Calculations on Mo substituting for V in a sheet of VSe5 (1 in 6) with DFT (PBEsol) (remark: doubtful) yield an electronic density of states near the Fermi level (within about 0.4 eV) of 0.368 states/eV per atom. With r2SCAN meta-GGA, we obtain for monoclinic Ba$_{19}$LaAu$_{8}$Bi$_{4}$ (C2/m) a lattice parameter along the a axis of 12.82 Å, a lattice parameter b of 15.34 Å and a cell parameter along the c axis of 12.77 Å. Calculations on Te at the I position (TeI) in a sheet of LaPtI (1 out of 8) with r2SCAN+D3(BJ) yield a total spin magnetic moment of the cell of 0.991 μ_B and a largest local spin magnetic moment μ$_{spin}$ of 0.087 μ_B. Calculations on the tetragonal Zr$_{2}$Ge(001) surface (P4/nmm) (7.7 Å slab) with r2SCAN meta-GGA yield an electronic density of states near the Fermi level (within about 0.2 eV) of 1.289 states/eV per atom. With rev-vdW-DF2+U, we obtain for T′-La$_{2}$CuO$_{4}$ (remark: doubtful: the average over energy may be far from the value at the Fermi level itself, and can even change the other way) an electronic density of states near the Fermi level (within about 0.4 eV) of 0.366 states/eV per atom. With r2SCAN meta-GGA, we obtain for rhombohedral Ti$_{4}$Ir$_{3}$ (R$\bar{3}$) a volume of 14.9 Å³ per atom. With DFT-LDA, we obtain for the monoclinic YSc$_{4}$AlN$_{6}$(100) surface (C2/m) (14.2 Å slab) (remark: doubtful: it includes the strain energy of another functional's geometry) a γ$_{surf}$ of 3.01 J m⁻². Calculations on tetragonal BaCu$_{2}$InSe$_{4}$ (I$\bar{4}$2m) with HSE06 hybrid DFT yield a computed VBM–CBM gap of 0.00 eV. Calculations on the (001) surface of IrInO4 (P21/c) (13.1 Å film) with TASK yield an electronic density of states near the Fermi level (within about 0.2 eV) of 0.385 states/eV per atom. With DFT (PBEsol), we obtain for Te substituting for Br (1-fold site) in MgInBr3 (Pnma) (8.33% Te) (remark: doubtful) a computed largest spacing between adjacent energy levels near the Fermi level of 0.401 eV. With DFT (PBEsol), we obtain for a neutral missing Nb atom (VNb) (site 3 of 4) in monoclinic Ta$_{2}$Nb$_{4}$C$_{3}$ (Cm) (supercell size: 27 atoms) an electronic density of states near the Fermi level (within about 0.4 eV) of 0.498 states/eV per atom. Calculations on the hexagonal Sc$_{3}$Zn$_{4}$Si$_{2}$(10$\bar{1}$0) surface (P$\bar{6}$2m) (11.1 Å slab) with DFT (PBEsol) yield a work function Φ of 3.40 eV. With r2SCAN meta-GGA, we obtain for Nb16ZrV (C2/m) an average bond length from V to its 8 closest atoms of 2.839 Å and an average bond length from Zr to its 8 closest atoms of 2.896 Å. Calculations on Ga at the Sn position (GaSn) in rhombohedral PtAu$_{2}$Sn$_{3}$ (R$\bar{3}$c) (1 out of 12) with DFT-LDA yield an electronic density of states near the Fermi level (within about 0.4 eV) of 0.392 states/eV per atom. Calculations on Li at the Si position (LiSi) in D88 Zr$_{5}$Si$_{3}$ (1 out of 12) with DFT (PBEsol) yield an electronic density of states near the Fermi level (within about 0.4 eV) of 0.616 states/eV per atom. With DFT-LDA, we obtain for TiSe2O6 (P21/c) (remark: doubtful: it includes the strain energy of another functional's geometry) an E$_{f}$ of -1.78 eV/atom. Calculations on the (110) surface of MgInSnBi (P4mm) (12.2 Å film) with DFT-LDA (remark: doubtful: it includes the strain energy of another functional's geometry) yield a γ$_{surf}$ of 0.51 J m⁻². Calculations on tetragonal Ir$_{4}$MgZnAl$_{2}$ (I4/mmm) with DFT-LDA yield an electronic density of states near the Fermi level (within about 0.4 eV) of 0.366 states/eV per atom and an excess enthalpy over a mechanical mixture of P4/mmm Ir$_{2}$ZnAl and P4/mmm Ir$_{2}$MgAl of -5.524 meV per atom. With HSE06 hybrid DFT, we obtain for Al at the Be position (AlBe) in monoclinic SrBeF$_{4}$ (P2$_{1}$/c) (1 out of 8) a computed largest spacing between adjacent energy levels near the Fermi level of 6.351 eV, a computed E$_{LUMO}$ − E$_{HOMO}$ of 2.488 eV, a total spin magnetic moment of the cell of 1 μ_B and a largest local spin magnetic moment μ$_{spin}$ of 0.089 μ_B. With DFT (PBEsol), we obtain for a neutral missing O atom (VO) in calcite-type FeBO$_{3}$ (supercell size: 40 atoms) (remark: doubtful) a total spin magnetic moment of the cell of 0.130 μ_B and a largest local spin magnetic moment μ$_{spin}$ of 3.782 μ_B. Calculations on the cubic TaCoCuAl(110) surface (F$\bar{4}$3m) (4.2 Å slab) with r2SCAN meta-GGA yield a γ$_{surf}$ of 2.19 J m⁻². With DFT (PBEsol), we obtain for tetragonal Zr$_{2}$ZnAl (I4/mmm) (remark: without LO-TO splitting) a highest Γ-point phonon frequency of 313 1/cm. Calculations on a neutral H interstitial (H$_{i}$) in triclinic AlBr$_{4}$ (P$\bar{1}$) (supercell size: 30 atoms) with r2SCAN+D3(BJ) yield a total spin magnetic moment of the cell of 1 μ_B. With DFT (PBEsol), we obtain for a neutral Zn-on-Hf antisite defect (ZnHf) in tetragonal HfZnGa$_{6}$ (P4/mmm) (32-atom host supercell, chemical potentials taken from the elemental phases) a formation energy E$_{f}$ of 2.07 eV. With r2SCAN+D3(BJ), we obtain for Se at the Br position (SeBr) (next to 2 Lu) in a sheet of LuScS$_{2}$Br$_{2}$ (1 out of 12) a total spin magnetic moment of the cell of 1 μ_B and a largest local spin magnetic moment μ$_{spin}$ of 0.683 μ_B. Calculations on Ti2Ru4Ni2AlSi3 (I4mm) with DFT (PBEsol) yield a volume of 12.7 Å³ per atom. With DFT (PBEsol), we obtain for the hexagonal Mg$_{3}$Y$_{3}$Ir$_{2}$Au(10$\bar{1}$0) surface (P$\bar{6}$2m) (6.4 Å slab) an electronic density of states near the Fermi level (within about 0.2 eV) of 0.591 states/eV per atom. With DFT-LDA, we obtain for Mo substituting for Ti in tetragonal SrTiO3 (I4/mcm) (1 in 8) (remark: doubtful: it includes the strain energy of another functional's geometry) an energy of substitution of 4.05 eV. With HSE06 hybrid DFT, we obtain for the (110) surface of VPd2Cu (P4/mmm) (9.6 Å film) a work function Φ of 4.47 eV. Calculations on Sn at the Pd position (SnPd) in B2 PdAl (dopant: Sn, 12.5%) with HSE06 hybrid DFT yield an electronic density of states near the Fermi level (within about 0.4 eV) of 0.192 states/eV per atom. With DFT (PBEsol), we obtain for a neutral missing Pt atom (VPt) (9-fold site) in tetragonal LaPt$_{3}$Sb (I4mm) (supercell size: 25 atoms) an electronic density of states near the Fermi level (within about 0.4 eV) of 0.564 states/eV per atom. Calculations on a thin (001)-oriented layer of Ca$_{8}$Mg$_{2}$Rh (thickness t ≈ 13 Å (ordered-cell indices)) with TASK yield an electronic density of states near the Fermi level (within about 0.2 eV) of 0.798 states/eV per atom.